| crystal | symmetry | system | method | remark | isotropic HFCC of magnesium-25 [MHz] | anisotropic ²⁵Mg hyperfine coupling constant b (A∥ = a + 2b) [MHz] |
|---|---|---|---|---|---|---|
| magnesium monoxide | Fm-3m, no. 225 | point defect Fe$_{Mg}$, charge +2, spin 2, about D4h symmetry, nucleus: Mg with 6 O at 2.06 to 2.16 Å, 4.25 Å from the atom with the most spin, mean of 2 alike | r²SCAN on HSE06 geometries | the isotropic part lacks core polarization | -0.48 | -0.14 |